Computed values

Zn2SiO4 glass, reaction Si-O + NH3 → Si-NH2 + H-O of one molecule with one Si-O bond, at one 1.64 Å bond picked as typical, with the attacked Si bonded to 4 O, and the leaving O to 1 Si and 2 Zn at angles of 121° and 125° to the bond, with the molecule beside it, before it reacts by r2SCAN+rVV10 (remark: a learned potential made the glass; other bonds change too) → d(Si–O) between the attacked and leaving atoms 1.63 angstrom, distance of the molecule's nitrogen atom from the attacked silicon atom 3.29 angstrom, interatomic distance between the reacting molecule's N and the migrating H 1.02 angstrom, separation between the departing oxygen and the hydrogen being transferred 3.44 angstrom
amorphous Si36F8O68 representing fluorosilicate glass (SiOF) with 7 at.% F, reaction Si-O + H2S → Si-SH + H-O of one molecule with one Si-O bond, at one 1.59 Å bond picked as typical, with the attacked Si bonded to 1 F and 3 O, and the leaving O to 2 Si at an angle of 153° to the bond, at the transition state by r2SCAN+rVV10 (remark: the glass is a bond-switching model; the attacked bond doesn't fully break) → d(Si–O) between the attacked and leaving atoms 1.79 angstrom, distance of the molecule's sulfur atom from the attacked silicon atom 2.34 angstrom, interatomic distance between the reacting molecule's S and the migrating H 1.98 angstrom, separation between the departing oxygen and the hydrogen being transferred 1.05 angstrom
Hf2Si2O5N2 glass, reaction Si-O + HBr → Si-Br + H-O of one molecule with one Si-O bond, at one 1.6 Å bond picked for a low transition state and for a low product, with the attacked Si bonded to 3 O and 1 N, and the leaving O to 1 Si and 1 Hf at an angle of 137° to the bond, with the molecule beside it, before it reacts by r2SCAN+rVV10 (remark: a learned potential made the glass; other bonds change too) → d(Si–O) between the attacked and leaving atoms 1.60 angstrom, distance of the molecule's bromine atom from the attacked silicon atom 3.16 angstrom, interatomic distance between the reacting molecule's Br and the migrating H 1.44 angstrom, separation between the departing oxygen and the hydrogen being transferred 2.84 angstrom